Simulation summary

- BaMgIn3 [I-4m2]: PET-OMat-S (machine-learned potential) volume per atom 30 Å3/atom
- BiSbSe2Te [R3m]: rev-vdW-DF2 volume per atom 30 Å3/atom
- Ni3AuSn2Bi [P1]: r²SCAN volume per atom 18 Å3/atom
- ordered Li2RhAl0.25Ga0.75 [P-43m]: SCAN+rVV10 (remark: doubtful: the cell isn't fully relaxed) volume per atom 13 Å3/atom